Computed values

Task: estimate the transition-state theory on HSE06-D3(BJ)//r²SCAN+rVV10 result for the reaction H2S(g) → SH* + H* (dissociative adsorption) at the two atoms of one dimer (bare As and bare As) on clean AlAs(001)-c(4×4)β (the dimer is the middle one of its block, 1.28 nm² cell) (remark: r2SCAN+rVV10 missed its lab check on barriers).
Answer: log10 of the rate of crossing the barrier in s⁻¹ (from the gas at 1 Torr, per free site, 400 °C) -5.7, log10 of the rate of crossing the barrier in s⁻¹ (from the gas at 1 Torr, per free site, 550 °C) -4.0, log10 of the rate of crossing the barrier in s⁻¹ (from the gas at 1 Torr, per free site, 700 °C) -2.9, log10 of the rate constant of crossing the barrier in s⁻¹ (from the adsorbed state, 400 °C) 0.9, log10 of the rate constant of crossing the barrier in s⁻¹ (from the adsorbed state, 550 °C) 2.7 and log10 of the rate constant of crossing the barrier in s⁻¹ (from the adsorbed state, 700 °C) 4.0

Q: What does ωB97M-V/C-PCM//B3LYP-D4 give for the aqueous cleavage of the Si-N bond of Si(NH2)2(OH)-NHSiH3 (a cluster model of silicon nitride) by HF (6 further explicit waters, etchant at 1 mol/L, an alternative to the lowest path found, associative path) (remark: this method missed its lab check; rough, as a constrained structure stands in for a saddle; ωB97M-V's Si-N barriers are far below those from measured etch rates)?
A: The Gibbs energy barrier at 25 °C (largest rise from the reactants or any minimum reached first) is 45.0 kJ/mol.

Task: estimate the BEEF-vdW on rev-vdW-DF2 geometries result for an ordered monolayer of the phosphonic acid C11H25O3P (R-PO(OH)2 → RPO3H* + ½ H2, R = undecyl) on bare Ag(111) (3.97 molecules per nm², 2 per cell) (remark: not checked against measurements).
Answer: reaction energy per molecule (from the uncoated surface and the gas, negative if favourable) -1.46 eV and work function of the uncoated surface 4.67 eV

Task: estimate the DD-PBE0 result for hydrogen interstitial (H_i) in amorphous In-Mg oxide with In:Mg = 5:1 (model 6 (145 atoms/cell), Fermi level at E$_{C}$, reservoir ½H$_{2}$) (remark: a learned potential made the glass; not checked against measurements).
Answer: formation energy at the most stable site (charge +1) -1.37 eV and formation energy at the most stable site (charge -1, counting only the hydride at -1) 0.90 eV

Q: What does DFT (r2SCAN) give for an Ir atom occupying a W lattice site ($\mathrm{Ir_{W}}$) in tungsten silicide (WSi$_{2}$) (space group I4/mmm, #139)?
A: The Bader charge of Ir is -1.24 e, the magnetic moment of Ir is 0 μB, the relaxation volume is -0.4 Å³, the shortest Ir-Si distance is 2.64 Å and the shortest Ir-W distance is 3.20 Å.

Task: estimate the ωB97M-V/SMD//B3LYP-D4 result for the aqueous cleavage of the Ge-O bond of GeF3-OSi(OH)3 (a cluster model of a silicate of Ge) by H3PO4 (3 further explicit waters, etchant at 1 mol/L, an alternative to the lowest path found, associative path) (remark: this method missed its lab check; rough, as a constrained structure stands in for a saddle).
Answer: Gibbs energy barrier at 25 °C (largest rise from the reactants or any minimum reached first) 54.5 kJ/mol

Task: estimate the r²SCAN+rVV10//rev-vdW-DF2 result for the reaction Ru(tmm)(CO)3* → Ru(CH2C(CH)CH2)(CO)3* + H* on Al/Ru-terminated RuAl(110) (tmm: trimethylenemethane) (remark: the same calculation in rev-vdW-DF2 missed its lab check; the slab's lower magnetic state isn't used).
Answer: energy of the transition state relative to the gas-phase reactant -3.28 eV

Task: estimate the DFT (r2SCAN) result for an Au atom occupying a Ba lattice site ($\mathrm{Au_{Ba}}$) in tetragonal barium titanium oxide (remark: the perfect host is probably unstable at 0 K; this charge state isn't settled).
Answer: distance from the Au atom to its nearest neighbour, O (charge +3) 2.00 Å and displacement of the Au atom from the lattice site (charge +3) 1.39 Å

Q: What does optB88-vdW//rev-vdW-DF2 give for the reaction Ti(CH$_{3}$)* + H* → Ti* + CH$_{4}$* on Si/Ti-terminated Ti$_{5}$Si$_{3}$(0001) (remark: this method puts whole depositions too far uphill; the program warned about an electronic state)?
A: The reaction energy (each species adsorbed separately) is 1.27 eV.

Task: estimate the HISS result for interstitial H near the interface of Si3N4 on Si(111) (0.6 Å into the amorphous Si3N4 from interface 1, bonded to 1 N at charge +1, bonded to 1 Si at charge -1) (remark: one site in one model; shallow levels aren't counted; its depth differs with its charge).
Answer: stable charge across the gap of Si 1 e

Q: What does DFT (PBEsol) give for the band of the Hf-Cl stretch of Cl bonded to Hf (2 modes per cell) at the reacting site after the step O-H* + HfCl4 → O-HfCl3* + HCl on hydroxylated monoclinic ZrO2(001), with 7.5 bridging OH per nm² (1.1 nm² cell) (remark: not checked against measurements; the product may have lower forms; less sure, as it couples to atoms that were held)?
A: The infrared intensity (per cell, field normal to the surface) is 21 km/mol.

Q: What does transition-state theory on rev-vdW-DF2//r²SCAN+rVV10 give for the reaction PH2* + H* → PH* + H2(g) (elimination from an adsorbed fragment; the group's H leaves with the other site's H) at neighbouring atoms of two dimers in one row (Ge-PH2 and Ge-H) on 2×1-reconstructed Ge(001), otherwise H-terminated (slab model with a 2.56 nm² lateral cell) (remark: not checked against measurements; a spin crossing wasn't calculated)?
A: The log10 of the rate constant of crossing the barrier in s⁻¹ (300 °C) is -1.5, the log10 of the rate constant of crossing the barrier in s⁻¹ (400 °C) is 1.0 and the log10 of the rate constant of crossing the barrier in s⁻¹ (500 °C) is 2.8.